Computed values

HISS predicts that Y4PNS2 [No. 10] has a density of states within about 0.2 eV of the Fermi level of 0.241 states/eV per atom.
DFT-HSE06 predicts that CaIrCu [No. 74] (using the CaIrPd cell parameters) has a density of states within about 0.2 eV of the Fermi level of 0.534 states/eV per atom.
DFT-PBEsol predicts that RhCu [No. 166] (using the PtCu cell parameters) has a density of states within about 0.2 eV of the Fermi level of 1.416 states/eV per atom, a mean Fermi velocity of 3.354 10⁵ m/s, a largest spin moment on one atom of 0.000 μB, a Drude plasma energy (mean over directions) of 6.689 eV, a Drude plasma energy (in the basal plane) of 7.121 eV and a resistivity times mean free path, ρλ (mean over directions) of 5.101 10⁻¹⁶ Ω m².
r2SCAN+SOC predicts that MgWPt2 [No. 123] has a density of states within about 0.2 eV of the Fermi level of 0.489 states/eV per atom.
DFT-PBEsol predicts that W2Si3C5 [R3m] has a density of states within about 0.2 eV of the Fermi level of 0.275 states/eV per atom, a shear modulus (Hill average) of 106.0 GPa, a Young's modulus (Hill average) of 276.9 GPa, an elastic constant C11 of 417.2 GPa, an elastic constant C12 of 138.4 GPa and an elastic constant C13 of 133.0 GPa.
DFT-PBEsol gives B19 WIr (under biaxial strain of -2.25% in the (010) plane) a density of states within about 0.2 eV of the Fermi level of 0.582 states/eV per atom, a mean Fermi velocity of 5.962 10⁵ m/s, an energy relative to the unstrained cell of 37.88 meV/atom and a mean in-plane stress, positive in tension of -19.01 GPa.
HSE03 gives MgHfAg4 [No. 65] (at p = 3 GPa) a density of states within about 0.2 eV of the Fermi level of 0.345 states/eV per atom.
DFT (LDA) predicts that ZrTiPt2Cu2In2 [No. 115] has a density of states within about 0.2 eV of the Fermi level of 0.427 states/eV per atom.
rVV10 predicts that YScHf [No. 107] has a density of states within about 0.2 eV of the Fermi level of 1.526 states/eV per atom and a mean Fermi velocity of 2.273 10⁵ m/s.
DFT-HSE06 predicts that Ti4Ru3Cu [No. 47] has a density of states within about 0.2 eV of the Fermi level of 0.452 states/eV per atom.
DFT-PBEsol predicts that Au3In [No. 221] (using the Pd3In cell parameters) has a density of states within about 0.2 eV of the Fermi level of 0.283 states/eV per atom and a mean Fermi velocity of 12.31 10⁵ m/s.
SG4 gives Ta2NbMoC3 [R3m] a density of states within about 0.2 eV of the Fermi level of 0.446 states/eV per atom.
rVV10 predicts that SnPbGe2Te6 [P312] (-0.5% biaxial strain in the (0001) plane) has a density of states within about 0.2 eV of the Fermi level of 0.465 states/eV per atom, an energy relative to the unstrained cell of 0.282 meV/atom and a mean in-plane stress, positive in tension of -0.296 GPa.
DFT (LDA) predicts that Ta6WPt [I4/mmm] has a density of states within about 0.2 eV of the Fermi level of 0.581 states/eV per atom.
DFT-r2SCAN predicts that LaPdGe2Si [No. 107] (under biaxial strain of +2% in the (100) plane) has a density of states within about 0.2 eV of the Fermi level of 0.240 states/eV per atom and a mean in-plane stress, positive in tension of 2.512 GPa.
WC predicts that Pt2CdGa [No. 123] has a density of states within about 0.2 eV of the Fermi level of 0.330 states/eV per atom and a mean Fermi velocity of 7.435 10⁵ m/s.
v2-sregTM gives InGa2BAs4 [No. 160] a density of states within about 0.2 eV of the Fermi level of 0.033 states/eV per atom.
DFT-r2SCAN gives SrPdNi [No. 74] a density of states within about 0.2 eV of the Fermi level of 0.618 states/eV per atom.
DFT-r2SCAN gives B2 RhGa a density of states within about 0.2 eV of the Fermi level of 0.391 states/eV per atom and a mean Fermi velocity of 4.945 10⁵ m/s.
DFT-HSE06 gives Mg3Sr [No. 225] a density of states within about 0.2 eV of the Fermi level of 0.512 states/eV per atom and a mean Fermi velocity of 6.861 10⁵ m/s.
SOGGA11 predicts that Hf4ZnGaC2 [No. 187] has a density of states within about 0.2 eV of the Fermi level of 0.457 states/eV per atom.
DFT (LDA) gives Sc2Sn [P63/mmc] a density of states within about 0.2 eV of the Fermi level of 1.509 states/eV per atom.
DFT-PBEsol predicts that CuAl [P2/m] has a density of states within about 0.2 eV of the Fermi level of 0.325 states/eV per atom, a Drude plasma energy (mean over directions) of 6.979 eV and a resistivity times mean free path, ρλ (mean over directions) of 9.729 10⁻¹⁶ Ω m².
DFT (LDA) predicts that Mo2RuAg [No. 99] has a density of states within about 0.2 eV of the Fermi level of 0.940 states/eV per atom and a mean Fermi velocity of 2.690 10⁵ m/s.
WC predicts that Mo2Ru [No. 164] has a density of states within about 0.2 eV of the Fermi level of 1.250 states/eV per atom.
DFT-HSE06 predicts that CaRu2GeAs [No. 107] has a density of states within about 0.2 eV of the Fermi level of 0.376 states/eV per atom.
DFT-r2SCAN gives LaPtP [P-6m2] a density of states within about 0.2 eV of the Fermi level of 0.370 states/eV per atom, a mean Fermi velocity of 3.250 10⁵ m/s, a Drude plasma energy (mean over directions) of 2.545 eV, a Drude plasma energy (in the basal plane) of 2.719 eV, a Drude plasma energy (along c) of 2.155 eV and a resistivity times mean free path, ρλ (mean over directions) of 32.29 10⁻¹⁶ Ω m².
WC predicts that PdTeSe [No. 31] has a density of states within about 0.2 eV of the Fermi level of 0.513 states/eV per atom.
DFT-HSE06 gives MgTaCu2 [P4/mmm] a density of states within about 0.2 eV of the Fermi level of 0.474 states/eV per atom and a mean Fermi velocity of 6.964 10⁵ m/s.
SCAN predicts that Pd5Ag3 [No. 65] (uniaxial [010] strain of -0.8%) has a density of states within about 0.2 eV of the Fermi level of 0.777 states/eV per atom.
DFT-PBEsol gives ScNb2Si2 [P4/mbm] a density of states within about 0.2 eV of the Fermi level of 0.458 states/eV per atom, a shear modulus (Hill average) of 120.5 GPa, a Young's modulus (Hill average) of 291.8 GPa, an elastic constant C11 of 328.4 GPa, an elastic constant C12 of 72.18 GPa and an elastic constant C13 of 104.3 GPa.
HSE12s predicts that In7Pb2 [P-31m] (remark: doubtful) has a density of states within about 0.2 eV of the Fermi level of 0.435 states/eV per atom.